When AuPd5C2 [#5] (fixed NiPd5C2 cell) is calculated with r²SCAN+rVV10, the electronic DOS in a window of about ±0.2 eV centered on the Fermi energy is 0.297 states/eV per atom. When VZrS4 [#164] is calculated with rVV10, the electronic DOS in a window of about ±0.2 eV centered on the Fermi energy is 0.353 states/eV per atom, the near-E_F spin polarization is 89.78 %, the maximum site-projected spin moment is 1.147 μ_B, the MCA energy (positive for easy-axis anisotropy) is -0.008 meV/atom, the uniaxial magnetocrystalline anisotropy constant K_u (positive for easy axis) is -0.061 MJ/m³ and the orbital magnetic moment μ_L of the most magnetic species is -0.015 μ_B. We ran SCAN+rVV10 on Ta7Mo [R-3m] (+1.2% uniaxial strain along [1-100]) and found that its electronic DOS in a window of about ±0.2 eV centered on the Fermi energy is 1.124 states/eV per atom. When PdBaSe3 [#194] is calculated with N12, the electronic DOS in a window of about ±0.2 eV centered on the Fermi energy is 0.447 states/eV per atom. We ran r²SCAN on BiSbTe [#129] and found that its electronic DOS in a window of about ±0.2 eV centered on the Fermi energy is 0.366 states/eV per atom. We ran BEEF-vdW on FeMn3Hf2 [#166] (remark: doubtful: the average over energy may be far from the value at the Fermi level itself, and can even change the other way) and found that its electronic DOS in a window of about ±0.2 eV centered on the Fermi energy is 0.899 states/eV per atom. When PdPt4 [C2/m] (at 12 GPa) is calculated with LAK, the electronic DOS in a window of about ±0.2 eV centered on the Fermi energy is 1.671 states/eV per atom. When LuB2C2 [#127] is calculated with TPSS, the electronic DOS in a window of about ±0.2 eV centered on the Fermi energy is 0.158 states/eV per atom. When Sn3Pd [#59] (+1% biaxial (001) strain at constant perpendicular cell length) is calculated with r²SCAN (remark: doubtful: the k-mesh, or the interpolation on it, may be too coarse), the electronic DOS in a window of about ±0.2 eV centered on the Fermi energy is 0.450 states/eV per atom. When Ni2PdMoGe2 [#99] (+3.6% [110]/[001] shear strain) is calculated with revTPSS, the electronic DOS in a window of about ±0.2 eV centered on the Fermi energy is 0.842 states/eV per atom. We ran r²SCAN on AgTbLa2 [#139] and found that its electronic DOS in a window of about ±0.2 eV centered on the Fermi energy is 2.195 states/eV per atom, its near-E_F spin polarization is -46.12 % and its maximum site-projected spin moment is 6.022 μ_B. When ZnSn3Se4 [#166] is calculated with r²SCAN+SOC, the electronic DOS in a window of about ±0.2 eV centered on the Fermi energy is 0.075 states/eV per atom. We ran vdW-DF-cx on AlRhSr2 [#160] and found that its electronic DOS in a window of about ±0.2 eV centered on the Fermi energy is 0.655 states/eV per atom and its average Fermi velocity is 4.596 10⁵ m/s. We ran r²SCAN on Al2Zn5Ca2 [#123] (remark: doubtful) and found that its electronic DOS in a window of about ±0.2 eV centered on the Fermi energy is 0.392 states/eV per atom. We ran r²SCAN-L on Pd6ZrLa [#123] and found that its electronic DOS in a window of about ±0.2 eV centered on the Fermi energy is 0.189 states/eV per atom. We ran HSE on SnS [Cmcm] (on the lattice of ZnS) and found that its electronic DOS in a window of about ±0.2 eV centered on the Fermi energy is 0.326 states/eV per atom and its average Fermi velocity is 6.203 10⁵ m/s. When SnCu5Mg [#123] is calculated with r²SCAN, the electronic DOS in a window of about ±0.2 eV centered on the Fermi energy is 0.305 states/eV per atom. We ran r²SCAN+rVV10 on SrIr2Si2 [I4/mmm] (+3% uniaxial strain along [100], other dimensions held) and found that its electronic DOS in a window of about ±0.2 eV centered on the Fermi energy is 0.243 states/eV per atom. We ran MS-B86bl on CoTiSi [#189] (+0.75% [11-20]/[0001] shear strain) and found that its electronic DOS in a window of about ±0.2 eV centered on the Fermi energy is 0.650 states/eV per atom. We ran GGA-PBEsol on Hg5Pt3 [#65] (fixed Pt3Ag5 cell) (remark: doubtful) and found that its electronic DOS in a window of about ±0.2 eV centered on the Fermi energy is 0.270 states/eV per atom. When Ti2ZrS [#63] is calculated with r²SCAN+SOC, the electronic DOS in a window of about ±0.2 eV centered on the Fermi energy is 0.645 states/eV per atom. We ran LDA on SnSc2 [#129] and found that its electronic DOS in a window of about ±0.2 eV centered on the Fermi energy is 0.908 states/eV per atom. When orthorhombic copper germanide is calculated with SOGGA11, the electronic DOS in a window of about ±0.2 eV centered on the Fermi energy is 0.281 states/eV per atom. We ran r²SCAN on Zr3Ir2Cu [Cmmm] (-4.5% uniaxial strain along [001], other dimensions held) and found that its electronic DOS in a window of about ±0.2 eV centered on the Fermi energy is 0.633 states/eV per atom and its σ (uniaxial, tension positive) is -10.65 GPa.